Formula & Case & Functional & Remark & Result \\
\hline
clean (110) surface of molybdenum & reaction MoOF4 → MoOF3* + F* at a full inhibitor layer of bis(dimethylamino)dimethylsilane (bound by SiMe2(NMe2)2 → SiC6H17N2* + ½ H2; 2.0 per nm²), less one molecule per cell,, 1.54 nm² surface unit cell, gas-phase pressure of 10 Pa & transition-state theory on optB88-vdW//r2SCAN+rVV10 & not checked against measurements; the product can fall back, so it assumes a further step that takes 1 s; with estimated vibrations & log₁₀ of the net reaction rate per surface site (s⁻¹) at 250 °C, side reactions ignored 2.8; log₁₀ of the net reaction rate per surface site (s⁻¹) at 400 °C, side reactions ignored 2.2; log₁₀ of the net reaction rate per surface site (s⁻¹) at 550 °C, side reactions ignored 1.8 \\
substitutional Cl at the Se site in a freestanding 2H-WSe2 monolayer under a tensile biaxial strain of 4% & - & rev-vdW-DF2 & depends on the cell's size; not checked against measurements & neutral defect formation energy referenced to Cl2 gas and solid Se 0.87 eV \\
gaseous MoCp2Me2 & name: bis(cyclopentadienyl)dimethylmolybdenum & ωB97M-V//ωB97X-D3(BJ) & - & lowest-energy spin multiplicity 1 \\
(010) 180° DW in polar Pca21-phase ZrO2 & with the tetragonal pattern reversed and the polar layers in register, which is locally Pbca, strained across the polar axis by -3% along a and 0% along b & HSE06 on r2SCAN+rVV10 geometries & not checked against measurements & domain-wall energy -27.5 mJ/m²; DW motion barrier for a uniform one-step displacement of the whole wall, O confined to its cation tetrahedron 295.5 mJ/m² \\
wurtzite AlN with Be on 16.7% of the cation sites and Ti on 16.7% of the cation sites & stress-free, one quasi-random Al32Be8Ti8N48 cell, single domain & DFT-LDA & not checked against measurements & piezoelectric stress coefficient e33 2.70 C/m2; piezoelectric stress coefficient e31 -0.60 C/m2; piezoelectric stress coefficient e15 -0.17 C/m2; e31,f -2.06 C/m2 \\
a single Cu adatom at a close-packed step, with Sb in every second site of its edge, of Cu(100) & - & r2SCAN+rVV10 & this method missed its lab check on metal adatoms; the adatom is metastable, as it's lower once it enters or rearranges the surface; the added element's arrangement is assumed & adsorption energy at the base of the step, with respect to an isolated atom (negative means binding) -3.704 eV \\
zircon-type ZrSiO4 & hydrogen–hydrogen complex (H(i)–H(i)), global-minimum configuration found for each charge state & DD-r2SCAN & not checked against measurements & lowest eigenvalue of the elastic dipole tensor in charge state 0 (positive for lattice expansion) 1.0 eV; intermediate eigenvalue of the elastic dipole tensor in charge state 0 (positive for lattice expansion) 3.4 eV; largest eigenvalue of the defect force-dipole tensor at charge 0 (positive when the defect expands the lattice) 9.2 eV \\
the transition state in the aqueous cleavage of the Al-N bond of Al(OH)2(H2O)-NHAl(OH)2(H2O) (a cluster model of AlN) by water (helped by NH3) & 3 further explicit waters, etchant at 1 mol/L, hydrolysis; at this point: Al-N breaks and H transfer & ωB97M-V/SMD//B3LYP-D4 & - & WBI of the Al–N bond to the leaving group 0.14; IAO partial charge of the central Al 1.48 e; IAO partial charge of the leaving nitrogen atom -1.07 e \\
CO2 adsorbed on Si-terminated CoSi2(111) & - & optB88-vdW//rev-vdW-DF2 & the same calculation in rev-vdW-DF2 missed its lab check & Ead (negative = bound) -0.63 eV; ΔEf (vs. H2O(g), CH4(g), H2(g)) 1.25 eV \\
gas-phase abstraction Cu(iPr-amd) + H → Cu(CH3CH(CH2)NC(CH3)NCH(CH3)CH3) + H2 & iPr-amd: N,N'-diisopropylacetamidinate & ωB97X-D3(BJ) & - & C–H interatomic distance for the bond that reacts in the first reactant 1.10 Å; Mayer bond order of the reacting C-H bond in the first reactant 0.97; first reactant's Hirshfeld charge on copper 0.36 e; C Hirshfeld charge (reaction site, first reactant) -0.13 e \\
amorphous indium gallium zinc oxide with an atomic ratio of In:Ga:Zn = 1:2:1 & O atom (bonded to 1 In and 2 Ga at 1.90 to 2.06 Å), pristine structure from quench run 2 & r2SCAN meta-GGA & such values missed their lab check; a learned potential made the glass & C_Q(¹⁷O) 4.59 MHz; electric field gradient asymmetry parameter 0.18 \\
HCl-induced indium–oxygen bond cleavage in [In(OH)3–OSi(OH)3]⁻ (a molecular model of indium silicate) in aqueous medium & pathway with the new ligand coordinating to the metal first, 3 additional explicit waters, preformed etchant complex at 1 mol/L & ωB97M-V/SMD//B3LYP-D4 & this method missed its lab check; includes the metal's uptake of water; the metal may hold too few waters; forms with a further bridge, which can be much lower, were left out & electronic energy of the exit-channel complex relative to the separated-reactant asymptote -135.1 kJ mol⁻¹ \\
bare monoclinic HfO2(-111) & etch step SOCl2(g) → Cl (on 1 Hf) + SOCl (on 2 Hf and 1 O) (SOCl2 breaking its S-Cl bond), 1.31 nm² cell & RPBE//r2SCAN+rVV10 & not checked against measurements & product energy with respect to the separated reactants -1.14 eV \\
ZrO2:Ga (6.25 cat%) in the monoclinic P21/c phase with compensating V_O on 1.56% of sites & film constrained in plane to the (111) net of the polar phase, biaxially strained by +3%, own lowest-energy orientation, alloy modeled by one Zr30Ga2O63 SQS & r2SCAN+rVV10 & - & average dynamical charge of Ga, Born (transverse) 3.52 e; average dynamical charge of Zr, Born (transverse) 5.28 e; average dynamical charge of O, Born (transverse) -2.63 e \\
layered hexagonal (held flat) AlN with Mg on 12.5% of the cation sites and Ti on 12.5% of the cation sites & stress-free, one quasi-random Al36Mg6Ti6N48 cell & DFT (PBEsol) & not checked against measurements & energy relative to the wurtzite-type (B4) structure 67.3 meV per formula unit \\
gas-phase reaction SiH2(NHtBu)2 + NH3 → SiH2(NH2)(NHtBu) + tBuNH2 & - & r2SCAN-D4//PBE0-D3(BJ) & not checked against measurements; the barrier from the reactants' complex may be much higher & HTS − ΣH(separated reactants) at 298 K, one step 98.3 kJ mol⁻¹ \\